Calculated properties

Formula & Symmetry & Theory & Computed energy band gap [eV] \\
\hline
Zn$_6$Ti$_{13}$O$_{32}$ & R3, no. 146 & HSE & 4.8 \\
Ni4GaAl3 & Im-3m & r²SCAN & 0.0 \\
CsKCuPO$_4$ & P2$_1$/c, no. 14 & r²SCAN & 3.3 \\
LiAg$_{24}$Sr$_7$F$_{48}$ & Cmm2, no. 35 & HSE & 0.4 \\